First-principles data

Compound  Symmetry  System  Theory  Remark  Magnetization M [μB per atom]
NaAc2FeO6  Fm-3m  -  HSE06 hybrid DFT  not the ground state  0.30
titanium aluminum carbide Ti6Al2C  #225  -  DFT (PBEsol)  -  0.21
copper tin oxide CuSnO2  #12  biaxially strained by -1.5% in the (010) plane  HSE06+D3(BJ)  -  0.00
iron cobalt nickel boride FeCoNi6B4  #38  -  r2SCAN meta-GGA  -  0.39
sodium neptunium oxide Na3NpO4  #69  -  HSE06 hybrid DFT  -  0.25
VTiS2Se2  #164  -  HSE06 hybrid DFT  -  0.18
cubic perovskite calcium ruthenium trioxide  -  -  r2SCAN+rVV10  -  0.41
L12 Co3Pt  -  constrained to the PtCu3 lattice  DFT-LDA  -  1.37
chromium vanadium zinc nitride CrV2ZnN  #123  constrained to the CrFe2ZnN lattice  PBEsol+SOC  -  0.01
Ir-Co compound Ir3Co  #139  under uniaxial strain of -2% in the [001] direction  OFR2  -  0.44
Y2NdO4Cl  #123  -  r2SCAN meta-GGA  doubtful: the cell isn't fully relaxed  0.38
NiGeO3  #148  R-3-type order, 62% pairs of dissimilar atoms  HSE06 hybrid DFT  not the ground state  0.40
Cr3Ge  Fm-3m  +0.5% biaxial strain in the (111) plane  DFT-LDA  -  0.00
barium manganese silicide BaMn2Si2  #139  -  r2SCAN-L  -  0.00
lanthanum iron iridium germanide La2FeIr4Ge3  #115  -  PBEsol+SOC  not the ground state  0.24
Co3Sr2O3S2  #55  constrained to the Sr2Fe3O3S2 lattice  DFT (PBEsol)  -  0.72